At the r²SCAN level, Ca3Cu2Zn2P4 (01-13) (P-3m1, no. 164) (top layer Zn, then P) shows an offset of the empty surface band minimum below the bulk CBM of 0.17 eV and a direction-averaged surface stress (tensile positive) of 0.1 N/m.
According to r²SCAN+U, Bi3Mn2Sb3O14 (11-20) (R-3m, no. 166) (top layer a half-occupied layer of Bi2Sb2, then 2 O) has an offset of the empty surface band minimum below the bulk CBM of 0.74 eV and a direction-averaged surface stress (tensile positive) of 0.5 N/m.
At the r²SCAN level, chalcopyrite CdSiAs2 (110) (I-42d, no. 122) (top layer As, then CdSi) shows an offset of the empty surface band minimum below the bulk CBM of 0.24 eV and a direction-averaged surface stress (tensile positive) of 0.9 N/m.
At the r²SCAN+U level, trirutile Cr2TeO6 (001) (top layer CrO2, then TeO2) shows an offset of the empty surface band minimum below the bulk CBM of 0.32 eV and a direction-averaged surface stress (tensile positive) of 0.4 N/m.
According to r²SCAN, the (100) facet of zavaritskite (BiOF) (top layer BiOF, then BiOF) has an offset of the empty surface band minimum below the bulk CBM of 0.42 eV and a direction-averaged surface stress (tensile positive) of 0.9 N/m.
At the r²SCAN+rVV10 level, MgMnSe2 (001) (P-4m2, no. 115) (top layer a half-occupied layer of Mn, then Se) shows an offset of the empty surface band minimum below the bulk CBM of 0.86 eV and a direction-averaged surface stress (tensile positive) of -0.4 N/m.
At the r²SCAN level, ZnSnAsP (011) (I212121, no. 24) (top layer a half-occupied layer of As, then Zn) shows an offset of the empty surface band minimum below the bulk CBM of 0.12 eV and a direction-averaged surface stress (tensile positive) of 1.5 N/m.
According to r²SCAN+rVV10, chalcopyrite MgGeSb2 (001) (top layer a half-occupied layer of Sb, then MgGe) has an offset of the empty surface band minimum below the bulk CBM of 0.24 eV and a direction-averaged surface stress (tensile positive) of 0.8 N/m.
At the r²SCAN+rVV10 level, the (001) surface of KP (P212121) (ending in K over P) (remark: The ionisation energy lies outside the usual range, so it may be wrong) shows an offset of the empty surface band minimum below the bulk CBM of 0.55 eV and a direction-averaged surface stress (tensile positive) of 0.2 N/m.
At the r²SCAN level, ReO3-type WO3 (100) (top layer a half-occupied layer of O, then WO2) shows an offset of the empty surface band minimum below the bulk CBM of 0.54 eV and a direction-averaged surface stress (tensile positive) of 4.4 N/m.
According to r²SCAN, Sr3Lu2O6 (101) (I4/mmm, no. 139) (top layer O, then Lu) has an offset of the empty surface band minimum below the bulk CBM of 0.23 eV and a direction-averaged surface stress (tensile positive) of 0.6 N/m.